{"formula": "WPd₅Cu₄ (110) surface", "sg": "P4/mmm", "case": "thickness t = 3.9 Å", "xc": "r2SCAN+SOC", "density of states within about 0.2 eV of the Fermi energy [states/eV per atom]": 0.676}
{"formula": "CaNi2Ga", "sg": "P63/mmc", "xc": "DFT-HSE06", "remark": "doubtful: it includes the strain energy of another functional's geometry", "formation enthalpy [eV/atom]": -0.38}
{"formula": "Sr₂CoGe₂O₇", "sg": "P4̄2₁m", "case": "Cu at the Co position (CuCo), on 1 of 4 sublattice sites", "xc": "DFT-PBEsol", "unit-cell edge length a [Å]": 8.141, "c-axis lattice parameter [Å]": 5.307, "average distance from the impurity site to the 4 nearest atoms [Å]": 2.010, "per-atom volume change ΔV/V_0 [%]": 0.251}
{"formula": "cadmium metastannate (CdSnO₃)", "sg": "Pnma", "case": "Au at the Cd position (AuCd), on 1 of 8 sublattice sites", "xc": "DFT-PBEsol", "total spin magnetic moment of the cell [Bohr magnetons]": 0.926, "largest atomic spin magnetic moment [Bohr magnetons]": 0.419}
{"formula": "HfZrCS", "sg": "P3̄m1", "case": "Br at the S position (BrS), on 1 of 8 sublattice sites", "xc": "DFT-r2SCAN", "substitution energy E_sub [eV]": 2.38}
{"formula": "Ga₇Al₃ (100) surface", "sg": "C2/m", "case": "thickness t = 7.4 Å", "xc": "HSE12s", "remark": "doubtful: it includes the strain energy of another functional's geometry", "surface formation energy [J/m²]": 0.71}
{"formula": "CaSbO₄ (110) surface", "sg": "P1̄", "case": "thickness t = 11.4 Å", "xc": "vdW-DF-cx", "ionization potential [eV]": 6.20}
{"formula": "MgZn₃Sn₂O₈", "sg": "C2/m", "case": "F at the O position (FO) (next to 1 Mg, 2 Sn and 1 Zn), on 1 of 16 sublattice sites", "xc": "SevenNet-0+D3(BJ) (machine-learned potential)", "substitution energy E_sub [eV]": 0.37}
{"formula": "Mn₄SnO₈", "sg": "C2/m", "case": "neutral O vacancy defect (VO) (site 2 of 3), supercell of 26 atoms", "xc": "TM", "remark": "not the ground state", "total spin magnetic moment of the cell [Bohr magnetons]": 33.98, "largest atomic spin magnetic moment [Bohr magnetons]": 4.446}
{"formula": "Ti2Co", "sg": "I4/mcm", "case": "(100) surface, 5.8 Å film", "xc": "MEAM (force field)", "surface formation energy [J/m²]": 2.40}
{"formula": "TiCr3Te8", "sg": "R-3m", "xc": "DFT-HSE06", "computed energy band gap [eV]": 0.00}
{"formula": "IrNi₃", "sg": "P4/mmm", "xc": "DFT-PBEsol", "computed energy band gap [eV]": 0.00}
{"formula": "Sc₂Ag₂C", "case": "(112̄0) slab, ~10 Å thick, indexed on the ordered crystal's axes, outermost Sc replaced by Hf", "xc": "DFT-r2SCAN", "density of states within about 0.2 eV of the Fermi energy [states/eV per atom]": 0.523}
{"formula": "YAuO (100) surface", "sg": "P4/nmm", "case": "thickness t = 7.6 Å", "xc": "SG4", "ionization potential [eV]": 3.82}
{"formula": "Sc₄AsTe₃ (100) surface", "sg": "I4/mmm", "case": "thickness t = 11.4 Å", "xc": "DFT (LDA)", "density of states within about 0.2 eV of the Fermi energy [states/eV per atom]": 0.783}
{"formula": "AuIn2", "sg": "Fm-3m", "case": "W substituting for Au, 1 in 8", "xc": "DFT-PBEsol", "substitution energy E_sub [eV]": 3.27}